DFT results

Formula; Space group; System; Theory; Volume [Å³ per atom]
KRhTe2; P-3m1; -; optB86b-vdW; 28.0
tetragonal Y3Au2Ga; P4/mmm, #123; +0.75% axial strain in the [100] direction; LDA; 21.6
tetragonal ordered InP0.8As0.2; I-4m2, #119; -; PBEsol; 25.9
tetragonal Pt5GaP; P4/mmm, #123; -; SevenNet-l3i5 (machine-learned potential); 15.5
monoclinic HfNb4; C2/m, #12; -; PBEsol; 18.2
triclinic scandium dioxide; P-1, #2; +3% axial strain in the [001] direction; MACE-MPA-0 (machine-learned potential); 11.5
BaAl2S2Se2; Cccm; -; PET-OMAD-S (machine-learned potential); 26.7
monoclinic Sr4S2BrCl3; Cm, #8; -; r2SCAN; 31.0